crystal, symmetry, system, functional, longest distance from Y to its first shell of neighbours [Å], change in volume [%]
YScO4, Cm, at 6 GPa, HSE06, 2.344, -3.211